Relaxed structures from a DFT study of P on In's site near the interface of pseudomorphic In0.5Ga0.5As on InP(001)

They can include metastable forms and reference structures, such as a clean host or a free molecule. Learned potentials proposed many of the starting structures, and made any amorphous part.

A periodic cell (As56Ga24In71P41, charge +1, net moment 1 μB), relaxed in r2SCAN:
192
Lattice="11.8138 0 0 0 11.8138 0 0 0 35.5036" pbc="T T T"
As 4.373 1.571 0.766
As 10.28 1.57 0.764
As 1.532 4.337 0.766
As 7.439 4.338 0.764
As 4.374 7.477 0.764
As 10.28 7.478 0.766
As 1.531 10.244 0.764
As 7.439 10.244 0.766
In -0.001 0 2.205
In 5.906 0 2.205
Ga 2.953 2.954 2.241
Ga 8.86 2.954 2.239
In -0.001 5.907 2.205
In 5.906 5.907 2.205
Ga 2.953 8.861 2.239
Ga 8.86 8.861 2.241
As 1.602 1.459 3.688
As 7.508 1.459 3.688
As 4.304 4.448 3.688
As 10.211 4.448 3.688
As 1.601 7.366 3.688
As 7.508 7.366 3.689
As 4.304 10.355 3.688
As 10.21 10.355 3.689
In 0 2.954 5.138
In 5.906 2.953 5.138
In 5.907 8.861 5.139
In 11.812 8.86 5.139
Ga 2.953 0 5.166
Ga 8.86 0 5.166
Ga 2.952 5.907 5.166
Ga 8.86 5.907 5.166
As 4.317 1.478 6.623
As 10.225 1.478 6.621
As 1.588 4.429 6.623
As 7.494 4.429 6.621
As 4.318 7.385 6.621
As 10.224 7.386 6.623
As 1.588 10.335 6.621
As 7.495 10.335 6.623
In 0 0 8.092
In 5.906 0 8.094
Ga 2.953 2.953 8.079
Ga 8.86 2.953 8.075
In -0.001 5.907 8.094
In 5.905 5.907 8.092
Ga 2.953 8.86 8.076
Ga 8.86 8.86 8.081
As 1.595 1.482 9.557
As 7.503 1.485 9.555
As 4.311 4.424 9.557
As 10.216 4.422 9.555
As 1.597 7.391 9.555
As 7.499 7.388 9.558
As 4.308 10.33 9.555
As 10.22 10.332 9.558
Ga 8.861 0.003 11.008
In 5.909 2.954 11.026
In 11.81 2.952 11.026
Ga 2.953 5.908 11.009
Ga 8.858 5.903 11.009
In 0.005 8.862 11.027
In 5.9 8.858 11.027
Ga 2.953 11.812 11.009
As 4.319 1.461 12.487
As 10.223 1.465 12.498
As 1.587 4.445 12.487
As 7.497 4.44 12.498
As 4.31 7.37 12.499
As 10.225 7.368 12.483
As 1.595 10.35 12.499
As 7.494 10.352 12.483
Ga 2.953 2.953 13.913
Ga 8.86 2.953 13.94
Ga 2.953 8.86 13.944
Ga 8.86 8.86 13.907
In 0.002 0.002 13.979
In 5.908 -0.001 13.975
In 5.904 5.904 13.979
In 11.812 5.907 13.975
As 1.605 1.509 15.417
As 7.506 1.487 15.44
As 4.301 4.397 15.417
As 10.214 4.418 15.439
As 1.58 7.413 15.439
As 7.51 7.422 15.413
As 4.326 10.307 15.439
As 10.209 10.298 15.414
Ga 2.961 0.006 16.84
Ga 2.945 5.9 16.839
In 0.005 2.954 16.91
In 5.901 2.952 16.91
Ga 8.84 5.926 16.856
In 5.927 8.847 16.936
In 11.793 8.872 16.936
Ga 8.879 11.792 16.857
As 4.38 1.365 18.336
As 10.264 1.381 18.331
As 1.525 4.542 18.335
As 7.455 4.525 18.33
As 4.356 7.287 18.331
As 1.549 10.433 18.331
As 10.214 7.341 18.436
As 7.505 10.377 18.439
In 2.953 2.954 19.88
In 8.86 2.953 19.891
In 5.952 5.954 19.903
In 2.953 8.861 19.89
P 8.861 8.861 19.937
In 11.768 11.767 19.904
In 0.002 5.91 19.967
In 5.904 11.811 19.968
P 7.529 7.554 21.294
P 10.19 10.17 21.296
P 1.438 1.467 21.367
P 7.37 1.512 21.389
P 4.468 4.442 21.367
P 10.349 4.396 21.389
P 1.481 7.405 21.392
P 4.424 10.316 21.392
In 2.936 0.005 22.85
In 2.97 5.904 22.849
In 8.911 5.927 22.839
In 8.809 11.796 22.84
In 0.008 2.938 22.89
In 5.898 2.971 22.89
In 11.783 8.812 22.875
In 5.936 8.91 22.874
P 10.326 1.437 24.306
P 4.417 1.475 24.329
P 1.489 4.433 24.329
P 7.393 4.472 24.305
P 4.463 7.383 24.302
P 1.443 10.339 24.302
P 10.33 7.374 24.37
P 7.389 10.348 24.37
In 5.891 0.016 25.834
In 2.953 2.954 25.826
In 8.86 2.955 25.786
In 0.015 5.892 25.833
In 5.913 5.915 25.822
In 2.953 8.861 25.78
In 11.806 11.808 25.822
In 8.86 8.861 25.853
P 1.47 1.473 27.284
P 7.385 1.492 27.278
P 4.435 4.435 27.284
P 10.335 4.417 27.279
P 1.49 7.388 27.276
P 7.378 7.381 27.303
P 4.415 10.334 27.276
P 10.341 10.341 27.303
In 8.856 0.01 28.776
In 11.811 2.949 28.774
In 5.908 2.959 28.774
In 2.958 5.91 28.774
In 8.864 5.898 28.776
In 0.01 8.857 28.774
In 5.895 8.865 28.774
In 2.947 11.812 28.774
P 4.424 1.485 30.238
P 10.329 1.486 30.248
P 1.482 4.423 30.238
P 7.39 4.422 30.248
P 4.423 7.394 30.248
P 10.336 7.388 30.239
P 1.483 10.329 30.248
P 7.383 10.334 30.238
In 5.904 0.003 31.708
In 11.812 -0.001 31.71
In 2.953 2.954 31.745
In 0.002 5.905 31.708
In 5.907 5.909 31.71
In 8.86 8.861 31.74
In 8.86 2.954 31.755
In 2.953 8.861 31.755
P 1.471 1.455 33.201
P 7.375 1.453 33.205
P 4.435 4.454 33.201
P 10.344 4.455 33.205
P 1.469 7.359 33.205
P 7.379 7.363 33.2
P 4.436 10.363 33.205
P 10.34 10.359 33.201
In 2.952 0.002 34.715
In 8.859 -0.001 34.714
In 0 2.953 34.662
In 5.905 2.955 34.662
In 2.953 5.906 34.715
In 8.86 5.909 34.714
In 5.908 8.861 34.661
In 11.811 8.86 34.661

A periodic cell (As56Ga24In71P41, charge +1, net moment 1 μB), relaxed in r2SCAN:
192
Lattice="11.8138 0 0 0 11.8138 0 0 0 35.5036" pbc="T T T"
As 4.371 1.567 0.763
As 10.278 1.566 0.762
As 1.53 4.333 0.763
As 7.437 4.335 0.762
As 4.372 7.474 0.762
As 10.278 7.474 0.764
As 1.529 10.241 0.762
As 7.436 10.241 0.764
Ga 2.95 2.949 2.239
Ga 8.857 2.948 2.237
In 5.904 5.903 2.203
In 11.811 5.902 2.203
Ga 2.95 8.855 2.237
Ga 8.857 8.855 2.239
In 5.903 11.809 2.203
In 11.81 11.809 2.203
As 1.601 1.451 3.686
As 7.509 1.451 3.686
As 4.304 4.44 3.686
As 10.211 4.439 3.685
As 1.602 7.358 3.686
As 7.508 7.358 3.686
As 4.304 10.347 3.686
As 10.21 10.347 3.686
In 0 2.945 5.136
In 5.906 2.944 5.135
In -0.001 8.851 5.136
In 5.907 8.852 5.137
Ga 2.953 5.897 5.164
Ga 8.86 5.897 5.163
Ga 2.953 11.804 5.163
Ga 8.86 11.803 5.165
As 4.32 1.466 6.619
As 10.228 1.466 6.619
As 1.59 4.416 6.621
As 7.497 4.416 6.618
As 4.321 7.373 6.619
As 10.227 7.371 6.619
As 1.59 10.323 6.618
As 7.499 10.321 6.623
Ga 2.956 2.938 8.077
Ga 8.862 2.939 8.073
In 0.001 5.893 8.093
In 5.909 5.892 8.09
Ga 2.955 8.847 8.073
Ga 8.865 8.842 8.079
In 0.003 11.8 8.09
In 5.908 11.8 8.091
As 1.601 1.464 9.556
As 7.508 1.467 9.551
As 4.316 4.407 9.554
As 10.22 4.405 9.553
As 1.601 7.375 9.553
As 7.507 7.367 9.557
As 4.313 10.314 9.553
As 10.228 10.31 9.555
In 0.001 2.933 11.023
In 5.914 2.936 11.024
Ga 2.958 5.89 11.004
Ga 8.863 5.88 11.012
In 0.014 8.845 11.03
In 5.908 8.84 11.021
Ga 2.959 11.794 11.01
Ga 8.866 11.793 10.999
As 4.327 1.441 12.488
As 10.231 1.433 12.486
As 1.595 4.425 12.48
As 7.505 4.409 12.502
As 4.323 7.349 12.489
As 10.229 7.351 12.483
As 1.609 10.329 12.504
As 7.497 10.336 12.479
Ga 2.959 2.934 13.911
Ga 8.869 2.904 13.936
Ga 2.977 8.838 13.943
Ga 8.861 8.845 13.904
In 0.005 5.886 13.967
In 5.91 5.883 13.973
In 0.009 11.794 13.979
In 5.914 11.792 13.98
As 1.616 1.486 15.415
As 4.31 4.375 15.414
As 10.225 4.372 15.409
As 1.599 7.39 15.421
As 7.52 7.396 15.405
As 10.219 10.274 15.415
As 7.516 1.445 15.461
As 4.347 10.283 15.456
Ga 2.951 5.879 16.831
Ga 8.87 5.886 16.818
Ga 2.965 11.797 16.846
In 0.016 2.935 16.902
In 5.91 2.932 16.912
In 11.805 8.831 16.919
Ga 8.908 11.757 16.883
In 5.948 8.809 16.951
As 4.389 1.344 18.338
As 10.265 1.383 18.338
As 1.536 4.521 18.329
As 7.458 4.524 18.315
As 4.342 7.279 18.332
As 1.53 10.42 18.326
As 10.223 7.289 18.36
As 7.522 10.333 18.509
In 2.966 2.948 19.879
In 8.85 2.96 19.889
In 11.805 5.904 19.928
In 5.957 5.962 19.889
In 2.938 8.86 19.888
In 11.765 11.769 19.909
P 8.861 8.899 19.959
In 5.898 11.806 19.997
P 7.504 7.611 21.276
P 10.148 10.226 21.318
P 1.429 1.48 21.366
P 7.355 1.531 21.396
P 10.338 4.412 21.379
P 4.463 4.461 21.361
P 1.449 7.41 21.377
P 4.396 10.322 21.4
In 2.95 5.921 22.837
In 8.9 5.962 22.813
In 2.917 0.02 22.855
In 8.792 0.026 22.869
In 5.883 2.992 22.891
In 11.808 2.957 22.883
In 11.756 8.829 22.858
In 5.912 8.93 22.884
P 4.405 1.489 24.329
P 10.319 1.47 24.32
P 1.479 4.448 24.324
P 7.385 4.503 24.29
P 4.442 7.394 24.301
P 1.419 10.35 24.295
P 10.315 7.39 24.364
P 7.373 10.365 24.375
In 5.876 0.031 25.838
In 11.792 0.007 25.823
In 2.94 2.968 25.823
In 8.846 2.988 25.785
In 0.003 5.907 25.826
In 5.899 5.929 25.817
In 2.933 8.874 25.776
In 8.845 8.875 25.851
P 1.46 1.484 27.283
P 7.375 1.511 27.273
P 4.426 4.446 27.28
P 10.326 4.437 27.28
P 1.477 7.399 27.274
P 7.366 7.393 27.3
P 4.399 10.345 27.273
P 10.328 10.352 27.301
In 2.936 0.009 28.774
In 8.843 0.024 28.771
In 5.897 2.971 28.773
In 11.8 2.96 28.771
In 2.947 5.92 28.77
In 8.851 5.912 28.777
In 5.882 8.876 28.77
In 11.812 8.867 28.773
P 4.416 1.493 30.236
P 10.321 1.494 30.245
P 1.474 4.43 30.235
P 7.382 4.43 30.247
P 4.413 7.4 30.245
P 10.327 7.397 30.239
P 1.474 10.335 30.247
P 7.374 10.343 30.233
In 5.895 0.009 31.706
In 11.802 0.005 31.708
In 2.944 2.96 31.743
In 5.898 5.915 31.708
In 11.807 5.911 31.706
In 8.849 8.869 31.737
In 8.851 2.96 31.753
In 2.944 8.866 31.753
P 1.465 1.457 33.198
P 7.37 1.456 33.202
P 4.429 4.456 33.199
P 10.338 4.457 33.202
P 1.463 7.361 33.202
P 7.373 7.367 33.198
P 4.43 10.365 33.202
P 10.333 10.362 33.199
In 2.946 0.002 34.712
In 8.852 0 34.712
In 5.899 2.955 34.659
In 11.808 2.954 34.659
In 2.947 5.907 34.713
In 8.854 5.91 34.711
In 5.902 8.863 34.659
In 11.805 8.861 34.658

A periodic cell (As56Ga24In71P41, charge +2), relaxed in r2SCAN:
192
Lattice="11.8138 0 0 0 11.8138 0 0 0 35.5036" pbc="T T T"
As 4.371 1.575 0.767
As 10.278 1.573 0.765
As 1.53 4.34 0.767
As 7.436 4.342 0.765
As 4.372 7.481 0.765
As 10.278 7.481 0.767
As 1.529 10.248 0.765
As 7.437 10.247 0.767
In 5.904 0.004 2.205
In 11.811 0.004 2.206
Ga 2.95 2.957 2.242
Ga 8.857 2.957 2.241
In 5.904 5.911 2.206
In 11.811 5.911 2.205
Ga 2.95 8.864 2.241
Ga 8.857 8.864 2.242
As 1.6 1.462 3.691
As 7.506 1.462 3.691
As 4.301 4.452 3.691
As 10.209 4.452 3.691
As 1.599 7.369 3.691
As 7.507 7.37 3.691
As 4.303 10.359 3.691
As 10.209 10.358 3.691
In -0.001 2.958 5.137
In 5.903 2.956 5.137
In 5.906 8.864 5.138
In 11.81 8.864 5.138
Ga 2.952 0.004 5.166
Ga 8.859 0.003 5.167
Ga 2.95 5.91 5.166
Ga 8.857 5.911 5.167
As 4.316 1.483 6.628
As 10.225 1.482 6.623
As 1.587 4.431 6.628
As 7.492 4.431 6.623
As 4.316 7.389 6.623
As 10.22 7.391 6.629
As 1.586 10.338 6.623
As 7.496 10.336 6.629
In 0 0.005 8.09
In 5.907 0.002 8.092
Ga 2.952 2.957 8.083
Ga 8.859 2.957 8.072
In 5.903 5.908 8.09
In 11.81 5.911 8.092
Ga 2.952 8.864 8.073
Ga 8.859 8.864 8.089
As 1.594 1.483 9.566
As 7.505 1.487 9.558
As 4.31 4.43 9.567
As 10.213 4.425 9.558
As 1.597 7.394 9.558
As 7.495 7.385 9.568
As 4.308 10.333 9.558
As 10.223 10.341 9.568
Ga 2.957 0 11.01
Ga 8.863 0.013 11.011
In 5.91 2.954 11.023
In 11.808 2.958 11.023
Ga 2.947 5.913 11.01
Ga 8.855 5.899 11.011
In 0.011 8.868 11.026
In 5.894 8.858 11.025
As 4.321 1.465 12.494
As 10.221 1.483 12.514
As 1.584 4.447 12.494
As 7.498 4.429 12.514
As 4.3 7.376 12.511
As 10.225 7.371 12.479
As 1.605 10.35 12.511
As 7.494 10.354 12.479
Ga 2.953 2.956 13.911
Ga 8.86 8.863 13.889
In 0.015 0.017 13.969
In 5.914 0 13.967
Ga 8.86 2.956 13.972
In 5.89 5.894 13.969
In 11.804 5.912 13.967
Ga 2.953 8.863 13.965
As 1.612 1.516 15.426
As 4.293 4.396 15.426
As 7.501 7.426 15.395
As 10.218 10.299 15.395
As 7.51 1.458 15.471
As 10.209 4.454 15.471
As 1.562 7.409 15.457
As 4.344 10.316 15.457
Ga 2.975 0.018 16.842
Ga 2.93 5.893 16.842
In 5.898 2.946 16.904
In 0.007 2.966 16.904
Ga 8.788 5.947 16.863
In 5.918 8.81 16.934
In 11.801 8.916 16.933
Ga 8.93 11.778 16.864
As 4.402 1.354 18.349
As 10.271 1.393 18.333
As 7.448 4.519 18.333
As 1.504 4.557 18.349
As 4.336 7.282 18.334
As 1.569 10.444 18.334
As 10.16 7.435 18.493
As 7.559 10.291 18.493
In 2.952 2.955 19.884
In 8.859 2.956 19.892
In 5.931 5.941 19.884
In 2.952 8.862 19.895
P 8.859 8.862 19.917
In 11.787 11.784 19.883
In 11.803 5.931 19.997
In 5.915 11.793 19.998
P 7.545 7.584 21.227
P 10.17 10.143 21.227
P 1.436 1.47 21.37
P 7.371 1.517 21.387
P 4.466 4.443 21.37
P 10.345 4.396 21.388
P 1.488 7.41 21.398
P 4.414 10.317 21.399
In 8.922 5.935 22.833
In 8.792 11.793 22.834
In 2.931 0.012 22.86
In 0.009 2.942 22.895
In 5.893 2.972 22.896
In 2.971 5.9 22.86
In 11.778 8.799 22.872
In 5.937 8.928 22.874
P 10.325 1.427 24.287
P 4.414 1.478 24.33
P 1.487 4.435 24.33
P 7.39 4.487 24.287
P 4.475 7.384 24.288
P 1.426 10.343 24.288
P 10.322 7.38 24.368
P 7.392 10.347 24.369
In 5.888 0.02 25.839
In 2.95 2.957 25.835
In 8.857 2.957 25.773
In 0.013 5.894 25.838
In 5.914 5.918 25.828
In 2.95 8.864 25.77
In 11.801 11.809 25.828
In 8.858 8.864 25.867
P 1.466 1.475 27.281
P 7.384 1.499 27.268
P 4.434 4.44 27.281
P 10.33 4.416 27.268
P 1.491 7.393 27.267
P 7.375 7.384 27.303
P 4.409 10.335 27.267
P 10.338 10.345 27.303
In 2.944 0 28.776
In 8.852 0.018 28.779
In 5.907 2.963 28.776
In 11.806 2.952 28.776
In 2.956 5.915 28.776
In 8.862 5.897 28.779
In 0.011 8.86 28.777
In 5.889 8.869 28.777
P 4.421 1.488 30.233
P 10.326 1.491 30.247
P 1.478 4.427 30.232
P 7.387 4.425 30.247
P 4.418 7.398 30.247
P 10.335 7.39 30.233
P 1.481 10.332 30.247
P 7.378 10.34 30.233
In 5.9 0.007 31.711
In 11.809 0.003 31.713
In 2.95 2.958 31.745
In -0.001 5.909 31.711
In 5.904 5.913 31.713
In 8.857 8.865 31.739
In 8.857 2.958 31.76
In 2.95 8.865 31.76
P 1.468 1.459 33.2
P 7.372 1.457 33.204
P 4.431 4.457 33.2
P 10.341 4.459 33.205
P 1.466 7.363 33.205
P 7.377 7.368 33.198
P 4.434 10.367 33.205
P 10.336 10.361 33.199
In 2.949 0.006 34.717
In 8.856 0.002 34.716
In 5.902 2.958 34.663
In 11.812 2.957 34.663
In 2.95 5.91 34.717
In 8.857 5.914 34.715
In 5.906 8.865 34.662
In 11.808 8.864 34.662

A periodic cell (As56Ga24In71P41), relaxed in r2SCAN:
192
Lattice="11.8138 0 0 0 11.8138 0 0 0 35.5036" pbc="T T T"
As 4.373 1.57 0.764
As 10.28 1.569 0.762
As 1.532 4.337 0.763
As 7.439 4.337 0.764
As 4.374 7.477 0.762
As 10.28 7.477 0.765
As 1.532 10.244 0.764
As 7.439 10.244 0.764
In 5.905 0.001 2.205
In 11.812 0.001 2.205
Ga 2.951 2.956 2.24
Ga 8.859 2.956 2.24
In 5.905 5.909 2.205
In 11.812 5.908 2.206
Ga 2.952 8.863 2.24
Ga 8.859 8.863 2.24
As 1.597 1.466 3.687
As 7.503 1.466 3.687
As 4.299 4.453 3.687
As 10.206 4.454 3.688
As 1.596 7.373 3.687
As 7.504 7.373 3.687
As 4.299 10.361 3.688
As 10.206 10.36 3.688
In 5.9 2.961 5.142
In 11.808 2.961 5.141
In 5.902 8.868 5.142
In 11.806 8.867 5.143
Ga 2.946 0.009 5.168
Ga 8.853 0.008 5.167
Ga 2.947 5.915 5.167
Ga 8.853 5.917 5.169
As 4.307 1.49 6.623
As 10.214 1.489 6.619
As 1.579 4.442 6.621
As 7.484 4.442 6.621
As 4.308 7.396 6.62
As 10.212 7.399 6.625
As 1.577 10.349 6.62
As 7.484 10.35 6.622
In 5.895 0.014 8.101
In 11.801 0.013 8.099
Ga 2.942 2.969 8.084
Ga 8.849 2.967 8.079
In 5.895 5.921 8.099
In 11.802 5.921 8.097
Ga 2.943 8.874 8.079
Ga 8.846 8.879 8.088
As 1.578 1.503 9.556
As 7.488 1.504 9.556
As 4.295 4.443 9.559
As 10.201 4.439 9.552
As 1.582 7.41 9.552
As 7.481 7.413 9.559
As 4.294 10.346 9.555
As 10.202 10.353 9.562
Ga 2.934 0.018 11.013
Ga 8.841 0.027 11.023
In 5.895 2.976 11.035
In 11.794 2.973 11.034
Ga 2.935 5.93 11.016
Ga 8.845 5.927 11.008
In 5.882 8.88 11.044
In 11.803 8.882 11.033
As 4.297 1.484 12.479
As 10.2 1.5 12.503
As 1.567 4.471 12.489
As 7.478 4.48 12.49
As 4.28 7.396 12.504
As 10.214 7.383 12.48
As 1.57 10.376 12.496
As 7.48 10.371 12.491
Ga 2.932 2.975 13.918
Ga 8.836 3.003 13.948
Ga 8.853 8.87 13.921
In 5.882 0.025 13.979
In 11.784 0.02 13.986
In 5.885 5.939 13.987
In 11.795 5.932 13.993
Ga 2.918 8.888 13.959
As 1.574 1.537 15.409
As 7.478 1.542 15.406
As 4.277 4.43 15.409
As 7.46 7.472 15.416
As 4.296 10.328 15.427
As 10.158 10.351 15.412
As 10.191 4.464 15.465
As 1.54 7.446 15.466
Ga 2.944 0.035 16.825
In 5.869 2.97 16.901
In 11.795 2.971 16.928
Ga 2.945 5.938 16.853
Ga 8.774 5.973 16.865
In 11.742 8.943 16.947
Ga 8.716 11.781 16.872
In 5.98 9.012 16.979
As 4.377 1.362 18.328
As 10.232 1.363 18.287
As 1.556 4.529 18.334
As 7.457 4.504 18.33
As 4.398 7.335 18.288
As 1.569 10.434 18.33
As 10.199 7.361 18.469
As 7.693 10.267 18.471
In 6.012 11.725 19.794
In 2.965 2.93 19.884
In 8.884 2.929 19.897
In 5.944 5.949 19.869
In 2.979 8.842 19.893
In 11.754 11.763 19.862
In 0.017 5.891 19.957
P 9.593 8.074 20.686
P 7.351 1.478 21.342
P 7.535 7.458 21.342
P 10.238 10.148 21.315
P 4.478 10.334 21.335
P 1.441 1.436 21.36
P 4.482 4.429 21.362
P 10.361 4.377 21.398
P 1.497 7.396 21.395
In 2.984 5.894 22.835
In 5.951 8.916 22.839
In 2.976 11.793 22.811
In 8.796 11.776 22.794
In 0.018 2.912 22.878
In 5.915 2.935 22.861
In 8.89 5.856 22.888
In 0.019 8.838 22.899
P 10.338 1.393 24.288
P 4.431 1.454 24.32
P 1.504 4.414 24.322
P 7.395 4.389 24.349
P 4.499 7.365 24.287
P 1.516 10.33 24.329
P 10.356 7.35 24.363
P 7.408 10.328 24.363
In 2.968 2.935 25.809
In 8.884 2.894 25.794
In 0.03 5.875 25.822
In 5.93 5.886 25.813
In 3 8.834 25.784
In 8.887 8.832 25.833
In 0.02 11.785 25.806
In 5.908 11.807 25.815
P 1.485 1.46 27.282
P 7.396 1.453 27.291
P 4.444 4.416 27.284
P 10.352 4.391 27.274
P 1.513 7.367 27.273
P 7.395 7.363 27.295
P 4.445 10.318 27.286
P 10.359 10.322 27.294
In 0.013 2.932 28.769
In 5.922 2.941 28.764
In 2.971 5.891 28.77
In 8.879 5.877 28.76
In 0.028 8.839 28.759
In 5.92 8.845 28.771
In 2.962 11.796 28.764
In 8.875 11.794 28.774
P 4.434 1.472 30.236
P 10.341 1.471 30.247
P 1.492 4.409 30.241
P 7.401 4.409 30.244
P 4.435 7.379 30.247
P 10.348 7.372 30.231
P 1.494 10.315 30.244
P 7.399 10.314 30.247
In 2.964 2.941 31.741
In 8.87 2.942 31.747
In 0.011 5.894 31.703
In 5.919 5.895 31.705
In 2.963 8.849 31.747
In 8.876 8.842 31.738
In 0.009 11.8 31.705
In 5.915 11.804 31.702
P 1.476 1.446 33.2
P 7.381 1.446 33.202
P 4.442 4.446 33.2
P 10.349 4.447 33.202
P 1.475 7.352 33.202
P 7.386 7.353 33.201
P 10.348 10.35 33.2
P 4.442 10.355 33.203
In 0.005 2.947 34.658
In 5.911 2.948 34.659
In 2.958 5.901 34.711
In 8.866 5.901 34.713
In 0.005 8.853 34.66
In 5.913 8.855 34.657
In 2.958 11.809 34.712
In 8.865 11.806 34.71

A periodic cell (As56Ga24In71P41, charge +1, net moment 1 μB), relaxed in r2SCAN:
192
Lattice="11.8138 0 0 0 11.8138 0 0 0 35.5036" pbc="T T T"
As 4.37 1.576 0.766
As 10.277 1.576 0.766
As 1.53 4.341 0.767
As 7.437 4.342 0.765
As 4.37 7.483 0.766
As 10.277 7.483 0.767
As 1.529 10.247 0.765
As 7.436 10.248 0.767
In 5.904 0.004 2.203
In 11.811 0.004 2.203
Ga 2.951 2.957 2.241
Ga 8.858 2.957 2.241
In 5.904 5.911 2.203
In 11.811 5.911 2.203
Ga 2.95 8.863 2.241
Ga 8.857 8.864 2.242
As 1.603 1.458 3.688
As 7.51 1.457 3.689
As 4.305 4.449 3.688
As 10.213 4.449 3.688
As 1.603 7.364 3.689
As 7.51 7.364 3.688
As 4.306 10.356 3.688
As 10.212 10.356 3.688
In 0.002 2.953 5.139
In 5.907 2.952 5.138
In 0 8.859 5.138
In 5.91 8.86 5.139
Ga 2.955 5.905 5.17
Ga 8.862 5.905 5.169
Ga 2.955 11.813 5.169
Ga 8.862 11.811 5.171
As 4.324 1.474 6.622
As 10.232 1.473 6.622
As 1.594 4.421 6.623
As 7.501 4.421 6.62
As 4.325 7.381 6.621
As 10.231 7.38 6.622
As 1.594 10.329 6.619
As 7.503 10.326 6.625
Ga 2.959 2.946 8.087
Ga 8.866 2.946 8.082
In 0.006 5.9 8.098
In 5.914 5.9 8.095
Ga 8.869 8.85 8.09
Ga 2.96 8.855 8.082
In 0.007 11.806 8.096
In 5.913 11.807 8.095
As 1.608 1.466 9.559
As 7.514 1.471 9.553
As 4.326 4.413 9.557
As 10.227 4.412 9.555
As 1.609 7.379 9.554
As 7.513 7.372 9.561
As 4.321 10.32 9.554
As 10.235 10.318 9.56
In 0.006 2.937 11.032
In 5.92 2.94 11.034
Ga 2.968 5.898 11.016
Ga 8.873 5.888 11.026
In 0.02 8.847 11.04
In 5.913 8.845 11.031
Ga 2.968 11.799 11.023
Ga 8.871 11.8 11.014
As 4.339 1.443 12.494
As 10.241 1.436 12.492
As 1.607 4.424 12.477
As 7.517 4.409 12.501
As 4.335 7.352 12.496
As 10.239 7.357 12.49
As 1.623 10.326 12.504
As 7.504 10.339 12.482
Ga 2.97 2.938 13.927
Ga 8.865 8.854 13.928
Ga 8.88 2.912 13.954
In 0.019 5.886 13.977
In 5.93 5.889 13.987
Ga 2.986 8.84 13.965
In 0.018 11.787 13.988
In 5.923 11.792 13.997
As 1.626 1.479 15.411
As 4.329 4.376 15.413
As 10.242 4.372 15.408
As 1.609 7.39 15.423
As 7.558 7.37 15.411
As 10.258 10.256 15.418
As 7.53 1.444 15.466
As 4.364 10.28 15.469
Ga 2.959 5.876 16.84
In 0.033 2.939 16.907
In 5.924 2.938 16.931
Ga 8.992 5.939 16.881
Ga 2.959 11.788 16.863
Ga 8.948 11.758 16.878
In 11.746 8.72 16.978
In 5.967 8.774 16.951
As 4.359 1.376 18.338
As 10.268 1.405 18.338
As 1.531 4.537 18.331
As 7.486 4.541 18.292
As 4.336 7.287 18.338
As 1.509 10.387 18.292
As 10.06 7.433 18.464
As 7.54 10.333 18.467
In 11.724 5.982 19.829
In 2.947 2.971 19.902
In 8.836 2.979 19.909
In 5.965 5.957 19.875
In 2.927 8.881 19.906
In 11.775 11.771 19.884
In 5.899 0.003 19.966
P 8.131 9.643 20.689
P 1.433 7.389 21.347
P 7.486 7.576 21.315
P 10.183 10.258 21.346
P 1.424 1.477 21.369
P 7.36 1.526 21.399
P 10.366 4.428 21.354
P 4.466 4.471 21.367
P 4.41 10.324 21.4
In 2.924 0.014 22.849
In 2.933 5.927 22.829
In 8.924 5.947 22.812
In 8.831 0.053 22.901
In 5.889 2.992 22.888
In 11.807 2.971 22.877
In 11.769 8.805 22.857
In 5.887 8.882 22.911
P 4.404 1.493 24.328
P 1.477 4.452 24.328
P 7.381 4.512 24.293
P 4.393 7.39 24.337
P 1.409 10.356 24.294
P 10.326 1.517 24.356
P 10.312 7.394 24.373
P 7.364 10.37 24.366
In 5.878 0.032 25.832
In 11.791 0.02 25.825
In 2.94 2.971 25.822
In 8.836 3.012 25.806
In 0 5.913 25.829
In 5.888 5.934 25.818
In 2.908 8.888 25.796
In 8.832 8.891 25.845
P 1.462 1.492 27.29
P 7.368 1.517 27.279
P 4.421 4.449 27.289
P 10.324 4.454 27.298
P 1.462 7.404 27.292
P 7.361 7.4 27.3
P 4.394 10.355 27.279
P 10.325 10.359 27.302
In 2.935 0.018 28.779
In 8.841 0.032 28.769
In 5.893 2.975 28.777
In 11.798 2.967 28.773
In 2.944 5.926 28.773
In 8.845 5.928 28.783
In 5.878 8.883 28.767
In 11.8 8.877 28.779
P 4.413 1.5 30.246
P 10.318 1.501 30.249
P 1.471 4.438 30.242
P 4.412 7.408 30.249
P 7.371 10.35 30.236
P 7.378 4.438 30.252
P 10.32 7.409 30.252
P 1.47 10.343 30.252
In 5.894 0.015 31.707
In 11.8 0.014 31.709
In 2.941 2.969 31.747
In 5.896 5.923 31.709
In 11.804 5.919 31.707
In 8.843 8.881 31.743
In 8.849 2.968 31.753
In 2.942 8.874 31.753
P 1.462 1.464 33.204
P 7.369 1.463 33.206
P 4.428 4.465 33.205
P 10.336 4.465 33.207
P 1.462 7.369 33.207
P 7.37 7.374 33.204
P 4.429 10.372 33.206
P 10.331 10.372 33.205
In 2.945 0.01 34.713
In 8.851 0.01 34.714
In 5.899 2.964 34.659
In 11.807 2.963 34.66
In 2.946 5.915 34.714
In 8.853 5.918 34.712
In 5.899 8.871 34.661
In 11.804 8.87 34.659
